Calculated properties

Within LAK ΔSCF on r2SCAN geometries, an In atom (neighbours O at 2.09, 2.14, 2.16, 2.21, 2.22 and 2.22 Å; nearest metal Ga at 3.00 Å) in a-InGaZnO4 (cooling rate 3 K/ps) (sample 8, generated by quenching, no defect introduced) (remark: not checked against measurements; a learned potential made the glass) is found to have a core-level In 3d binding-energy shift (relative to its element's mean in the defect-free film) of -0.36 eV.